{"formula": "SrZn2N2", "sg": "P-3m1", "xc": "r²SCAN", "density [g/cm³]": 6.10, "energy above competing phases [meV/atom]": -6, "cohesive energy [eV/atom]": 3.29}
{"formula": "Be2Co2Pa", "sg": "I4/mmm", "xc": "r²SCAN", "density [g/cm³]": 9.77, "energy above competing phases [meV/atom]": 35, "cohesive energy [eV/atom]": 4.86, "states at Fermi level [per eV per atom]": 0.61}